crystal & symmetry & system & functional & result & lab value \\
\hline
TlPSe2S & Immm & - & r²SCAN+rVV10 & static dielectric constant 19.1 & - \\
K$_{2}$TiO$_{3}$ (potassium metatitanate) & Cmcm, #63 & - & HSE06 & calculated least direct gap 5.28 eV; density 3.02 g/cm³; energy above competing phases -33 meV/atom & density = 3.1 g/cm³ (orthorhombic, 298 K) \\
Rh2Pd2Be3Al & P4/mmm & - & GGA-PBEsol & volume 11.4 Å³ per atom & - \\
Nb$_{2}$Ti & Fmmm, no. 69 & - & r²SCAN & volume 17.7 Å³ per atom & - \\
FeTlS$_{2}$ & I-4m2, no. 119 & - & r²SCAN+rVV10 & formation energy -0.53 eV per atom & - \\
TiRa$_{2}$O$_{4}$ & C2/m, no. 12 & temperature: 300 & r²SCAN & lattice thermal conductivity in its best direction at 300 K by the Boltzmann equation in r2SCAN 1.57 W/(m K); lattice thermal conductivity in its worst direction at 300 K by the Boltzmann equation in r2SCAN 1.15 W/(m K); ratio of the best direction's lattice thermal conductivity to the worst's at 300 K by the Boltzmann equation in r2SCAN 1.36; mean lattice thermal conductivity with one isotope of each element at 300 K by the Boltzmann equation in r2SCAN 1.31 W/(m K); mean width of the phonons, as a share of their frequency, in r2SCAN at 300 K 4.9 %; share of the lattice thermal conductivity that is tunnelling between modes in r2SCAN at 300 K 20 % & - \\
BaCsP & F-43m, no. 216 & - & HSE06 & calculated least direct gap 1.66 eV & - \\
NaSbP$_{2}$Se$_{6}$ & P2$_{1}$/c, no. 14 & - & r²SCAN+rVV10 & formation energy -0.40 eV per atom & - \\
RuOsSi2 & Fm-3m & wavelength: 633, thickness: 10 & GGA-PBEsol & least plasma energy over polarisations 6.10 eV; ratio of the second-greatest to the greatest of the three principal plasma energies 1; reflectance at 633 nm 38 %; plasmonic quality −ε1/ε2 at 633 nm 0.00; lightness L* 69; redness a* 1 & - \\
Mo$_{2}$AlNaO$_{8}$ & C2/c, no. 15 & - & HSE06 & calculated least direct gap 5.43 eV & optical gap = 4.5 eV (monoclinic, ceramic, diffuse reflectance) \\
Sr$_{3}$KH$_{3}$I$_{4}$ & Pmm2, no. 25 & - & r²SCAN+rVV10 & density 4.26 g/cm³; energy above competing phases 66 meV/atom; cohesive energy 3.16 eV/atom & - \\
Pb$_{3}$CaTe$_{4}$ & Pm-3m, no. 221 & - & PET-OMAD, quasi-harmonic to first order (on a structure that the potential relaxed and DFT didn't) & mean linear thermal expansion at 300 K by a learned potential 18.2 10⁻⁶/K; mean Grüneisen parameter at 300 K by a learned potential 1.74; thermal expansion along a at 300 K by a learned potential 18.2 10⁻⁶/K; thermal expansion along b at 300 K by a learned potential 18.2 10⁻⁶/K; thermal expansion along c at 300 K by a learned potential 18.2 10⁻⁶/K & - \\
Zr$_{4}$H$_{15}$ & I-43d, no. 220 & - & r²SCAN & highest vibration at Γ, without the longitudinal shift 1515 cm⁻¹; lowest optical vibration 120 cm⁻¹; frequency of H in step with its own copies 1095 cm⁻¹ & - \\
AlB$_{2}$P$_{3}$O$_{12}$ & C2, no. 5 & - & HSE06 & calculated least direct gap 8.66 eV & - \\
NaMgSb & P4/nmm & - & the Wannier-Mott model (on r²SCAN's masses and permittivity) & radius of the exciton by the Wannier-Mott model 22.2 Å; binding energy of the exciton by the Wannier-Mott model 0.043 eV & - \\
TaAcO$_{4}$ & P2$_{1}$/c, no. 14 & - & HSE06 & calculated band gap 5.06 eV & - \\
InSnTe & R-3m & - & HSE06 with spin-orbit coupling & band gap by HSE06 with spin-orbit coupling 0.02 eV; inversion energy by HSE06 (negative if inverted) 0.02 eV; topological band gap by HSE06 0.00 eV & - \\
CsGeF3 & R3m & - & HSE06 & calculated least direct gap 5.02 eV & - \\
Na2MgSnTe4 & I-42m & - & HSE06 & calculated band gap 1.48 eV & - \\
NiBaF$_{6}$ & R-3, no. 148 & - & r²SCAN & magnetic moment 0.00 μB per atom & - \\
AlRhO3 & C2/m & - & G₀W₀@r²SCAN & least direct gap by G0W0 from r2SCAN 3.37 eV; excess of the least direct gap over the band gap by G0W0 from r2SCAN 0.04 eV & - \\
AlGaSrO$_{4}$ & P1, no. 1 & - & r²SCAN & calculated least direct gap 4.39 eV & - \\
half-Heusler PtLuSb & F-43m, no. 216 & - & r²SCAN & formation energy -1.31 eV per atom & - \\
β-GaS & P6$_{3}$/mmc, no. 194 & - & a model fitted to full electron-phonon transport (PBEsol, on bands fitted to HSE06's) & best power factor with electrons, as a mean over directions, by a model fitted to full matrix elements 18 μW/(cm K²) & - \\